Simulation summary

## Li₂Al₂SiS₆ [#9]
HSE06 hybrid DFT results
mean Al-site bond distance (CN = 4): 2.281 Å

## Hf₂Al₂C₃ [#12]
r2SCAN meta-GGA results
mean Al-site bond distance (CN = 4): 2.068 Å

## Al2Hf2O7 [C2/m]
HSE06 hybrid DFT results
mean Al-site bond distance (CN = 4): 1.774 Å

## Au4Al4TeSe7 [Pm]
GGA-PBEsol results
mean Al-site bond distance (CN = 4): 2.508 Å

## AgCd₂AlSe₄ [#8]
HSE06 hybrid DFT results
mean Al-site bond distance (CN = 4): 2.454 Å

## Al₂TeSe₄ [#12]
HSE06+D3 results
mean Al-site bond distance (CN = 4): 2.417 Å

## Ca4Ni4Al [C2/m]
r2SCAN meta-GGA results
mean Al-site bond distance (CN = 4): 2.433 Å

## In₃AlP₂Sb₂ [#8]
r2SCAN meta-GGA results
mean Al-site bond distance (CN = 4): 2.572 Å